First-principles data

1. Ge2SiC (space group R3m): DFT (LDA) lattice constant a 3.528 Å, lattice constant c 17.66 Å
2. AlGaAs2 (space group Cm): DFT-PBEsol lattice constant a 17.45 Å, lattice constant b 4.015 Å, lattice constant c 8.030 Å, density 4.486 g/cm³, mean distance to the nearest neighbour 2.454 Å, β of the conventional cell 103.3 °
3. CdZn2O3 (space group P3m1): DFT-PBE lattice constant a 3.376 Å, lattice constant c 16.74 Å
4. Al4AsSb3 (space group R3m), Ge incorporated on the Sb sublattice (GeSb) (site 3 of 3), under +3% of biaxial strain in the (0001) plane ({111} on the underlying cubic axes), 1 in 12: DFT-PBEsol lattice constant a 4.399 Å, lattice constant c 40.84 Å, mean distance from the doped site to its 4 nearest neighbours 2.503 Å, change in volume per atom -0.764 %